{"formula": "Na3TeF", "sg": "Pm-3m, No. 221", "case": "-2.4% biaxial strain in the (001) plane", "xc": "HSE12+SOC", "lowest optical-branch frequency at the BZ center (negative for an imaginary mode) [cm⁻¹]": 111.8}
{"formula": "FeTa5", "sg": "P4/mmm, No. 123", "case": "+2.4% biaxial strain in the (100) plane", "xc": "EAM (force field)", "lowest optical-branch frequency at the BZ center (negative for an imaginary mode) [cm⁻¹]": 61.75}
{"formula": "ScB3As4", "sg": "P-4m2", "xc": "GFN1-xTB (tight binding)", "remark": "doubtful: it relaxed to a cell whose proportions differ from the given one's by over 8%", "lowest optical-branch frequency at the BZ center (negative for an imaginary mode) [cm⁻¹]": -59.24}
{"formula": "2H delafossite AlAgO2", "xc": "PBEsol", "lowest optical-branch frequency at the BZ center (negative for an imaginary mode) [cm⁻¹]": 50.85, "direction-averaged lattice contribution to the thermal conductivity at 300 K [W m⁻¹ K⁻¹]": 41.64, "lattice contribution to the thermal conductivity normal to the c axis at 300 K [W m⁻¹ K⁻¹]": 45.29, "c-axis lattice thermal conductivity at 300 K [W m⁻¹ K⁻¹]": 34.35, "isotopically pure lattice thermal conductivity κ_pure at 300 K, averaged over x, y and z [W m⁻¹ K⁻¹]": 42.17}